Computed values

Rh3W in #59, (001)-oriented surface, 4.7 Å thick film by rev-vdW-DF2 -> calculated E_gap 0.00 eV